Computed values

| formula | symmetry | case | method | remark | result |
|---|---|---|---|---|---|
| NiSi | Pnma | randomly distributed Si_Ni substitutional defects, 12.0 per 100 lattice sites, or 24% of the Ni sites | GGA-PBEsol | many defects may have changed form on relaxing; a cell changed shape, which a film might not allow | minimum Ni–Ni nearest-neighbor distance 2.31 Å; minimum interatomic distance r_min for Ni-Si pairs 2.17 Å; minimum Si–Si nearest-neighbor distance 2.37 Å |
| Ni2Al3 | P-3m1 | atomic site-swapping disorder, long-range order parameter 0.00, where 1 is ordered and 0 random | GGA-PBEsol | the lattice partly rebuilt itself on relaxing; a cell changed shape, which a film might not allow | minimum Ni–Ni nearest-neighbor distance 2.30 Å; minimum interatomic distance r_min for Ni-Al pairs 2.25 Å; minimum Al–Al nearest-neighbor distance 2.46 Å |